| Formula | Space group | Case | Functional | Remark | Result | lab value |
|---|---|---|---|---|---|---|
| SiGe | P1, #1 | As_Ge defect (site 4 of 4), 1-in-16 replacement | PBEsol | doubtful | substitution energy 0.5 eV | - |
| In2PAs | I-42d, #122 | (110) surface plane, 12.9 Å slab | PBE | - | ionization energy 5.0 eV | - |
| WCrN2 | R3, #146 | - | PET-OMat-S (machine-learned potential) | - | formation energy -0.4 eV per atom | - |
| corundum-type Ga2O3 | - | - | HSE06@PBE | - | theoretical band gap 4.5 eV | band gap 5.1 eV (α, corundum) |
| TaWS4 | P-6m2, #187 | Nb_Ta defect, 1-in-4 replacement | LDA | doubtful: it includes the strain energy of another functional's geometry | substitution energy -0.1 eV | - |
| HfO2 | P42/nmc | - | r²SCAN | - | formation energy -3.9 eV per atom | HfO2 (monoclinic, P21/c): formation enthalpy -1144.7 kJ/mol, or -3.9547 eV/atom (298 K) |
| Cu3Sn | Pmmn, #59 | (100) surface plane, 8.7 Å slab | PBEsol | - | surface energy 1.4 J/m² | - |
| TiNbInC | P-6m2, #187 | (11-20) surface plane, 7.9 Å slab | PBE | - | work function 3.6 eV | - |
| Fe3CoPtNi | Amm2, #38 | (010) surface plane, 7.4 Å slab | PBE | - | mean distance to the nearest neighbour 2.492 Å; distance between the film's outermost nuclei 5.639 Å; shortest distance between two atoms 2.423 Å | - |
| BaSe3 | P-421m, #113 | neutral Se_i defect, 32-atom supercell, Se-rich conditions | PET-OMAD-S (machine-learned potential) | - | formation energy 1.4 eV | - |
| ZrSSe | - | 2D form | r²SCAN | doubtful | ionization energy 6.1 eV | - |
| Ga4AlP4N | Cm, #8 | - | PBEsol | - | formation energy -0.4 eV per atom | - |
| Y3ThN4 | Pm-3m, #221 | - | PET-MAD-S 1.6 (machine-learned potential) | - | transverse speed of sound in a polycrystal 3.762 km/s; elastic Debye temperature 497.3 K | - |
| tungstenite (WS2) | P63/mmc, #194 | neutral W_S defect, 24-atom supercell, W-rich conditions | rev-vdW-DF2 | - | formation energy 5.0 eV | - |
| hcp Al | - | Cd_Al defect, 1-in-48 replacement | PBE+D3(BJ) | doubtful: it includes the strain energy of another functional's geometry | substitution energy 0.9 eV | - |
| LaAg2 | Imma | (110) surface, 10.0 Å film | PBEsol | - | work function 3.3 eV | - |
| PdNiGe2 | Pmn21, #31 | (100) surface plane, 5.3 Å slab | PBE | doubtful: it includes the strain energy of another functional's geometry | surface energy 1.2 J/m² | - |
| A7 Sb | - | (11-20) surface plane, 10.9 Å slab | WC | doubtful: it includes the strain energy of another functional's geometry | surface energy 0.5 J/m² | - |
| In3AlN4 | P3m1, #156 | neutral Va_In defect (site 2 of 3), 32-atom host supercell | PBEsol | doubtful: the moment doesn't fit the electron count, so bands are partly filled on this k-mesh | net spin moment of the cell 2.78 μB; largest spin moment on one atom 0.518 μB | - |
| CuCrF4 | Cmmm, #65 | - | PBEsol | - | lowest optical phonon at the zone centre (negative if imaginary) 46.32 cm⁻¹ | - |
| L12 ScIn3 | - | (111) surface plane, 7.7 Å slab | PBEsol | - | surface energy 0.8 J/m² | - |
| Ga4AlP5 | Imm2, #44 | (100) surface plane, 7.8 Å slab | r²SCAN+D3(BJ) | doubtful: it includes the strain energy of another functional's geometry | surface energy 1.1 J/m² | - |
| PdNi | Pmmn | (001) surface, 21.6 Å film | PBE | - | magnetic moment 0.5 μB per atom | - |
| TaWSi4 | - | (010) slab, ~8 Å thick ({001} of the parent tetragonal lattice) | PBEsol | doubtful | density of states within about 0.2 eV of the Fermi level 0.391 states/eV per atom | - |
| NbReSi | P-62m, #189 | (10-10) surface plane, 5.9 Å slab | PBEsol | - | mean distance to the nearest neighbour 2.511 Å; distance between the film's outermost nuclei 4.324 Å; shortest distance between two atoms 2.355 Å | - |
| HCdOCl | P63mc, #186 | (11-20) surface plane, 7.3 Å slab | r²SCAN+rVV10 | - | electron affinity 3.9 eV | - |
| WZ GaAs | - | (11-20) surface plane, 4.0 Å slab | r²SCAN | doubtful: it includes the strain energy of another functional's geometry | surface energy 0.5 J/m² | GaAs (F-43m): surface energy 0.87 J/m² ((110) face, fracture energy, fracture experiments) |
| w-BN | P63mc, #186 | (11-20) surface plane, 5.1 Å slab | PBEsol | - | electron affinity 2.8 eV | BN (cubic, F-43m): electron affinity -0.3 eV |
| BiSb3Se2Te4 | - | 2D form | HSE06@PBE | - | ionization energy 5.2 eV | - |
| InGaSe2 | R3m, #160 | 2D form, N = 2 layers | PBE | doubtful | ionization energy 5.7 eV | - |
| Re2MoO9 | Cmmm, #65 | N_O defect (site 3 of 4), 1-in-18 replacement | PBE | - | substitution energy 3.7 eV | - |
| rocksalt AgBr | Fm-3m, #225 | Zn_Ag defect, 1-in-16 replacement | PBE+D3(BJ) | doubtful: it includes the strain energy of another functional's geometry | substitution energy 0.4 eV | - |